We ran HSE06 hybrid DFT on neutral vanadium on the Ir site in TiV2Ir [#131] (supercell size: 32 atoms, reference: pure elements) (remark: doubtful: it includes the strain energy of another functional's geometry) and found that its defect formation enthalpy ΔH_f is 2.86 eV.
We ran r2SCAN meta-GGA on ordered In0.6Ga0.4P(100) [#5] (13.5 Å thin film) and found that its surface energy is 1.22 J m⁻².